Calculated properties

abstraction reaction CuI(g) + SiH3(g) → Cu(g) + SiH3I(g) by ωB97M-V//ωB97X-D3(BJ) (remark: this method missed its lab check on activation energies; the saddle lies below the separated products) -> activation enthalpy ΔH‡ at 298 K for the doublet pathway from isolated reactants -41.7 kJ/mol
clean Ru(0001) surface, one impact of a neutral 25 eV H atom, launched straight down at a 0 K slab, toward a spot 0.1 Å from the highest Ru atom, on a line 0.10 Å from a top Ru and 1.48 Å from another Ru 2.0 Å below the top, depths counted down from the highest host atom, negative values lying above it by r2SCAN molecular dynamics (remark: the pseudopotentials make the closest collision's repulsion too high; one trajectory, not a mean; leaves out the loss to the electrons, which may be larger) -> total kinetic energy of the slab atoms after 5.3 fs 0.96 eV, total kinetic energy of the slab atoms after 6.2 fs 0.94 eV, total kinetic energy of the slab atoms after 46.3 fs 0.32 eV